First-principles data

compound	symmetry	method	remark	E_form [eV per atom]
Cu₂GaZn₃	P-4m2	vdW-DF2	doubtful: it includes the strain energy of another functional's geometry	0.01
CdCl₄Nb	C2/m	LAK	doubtful: it includes the strain energy of another functional's geometry	-1.28
Al₃Cu₂Ru	P4/mmm	MS1	-	-0.51
RhV₂W	P4/mmm	OFR2	-	-0.21
W3Mo3Al2C4	P3m1	DFT-LDA	doubtful: it includes the strain energy of another functional's geometry	-0.02
AgBaP	P6₃/mmc	PET-OMAD-S (machine-learned potential)	-	-0.74
BaSbAsBi	Cm	r²SCAN+D3(BJ)-ATM	-	-0.62
RbCsI2S6	Pm	r2SCAN meta-GGA	-	-0.13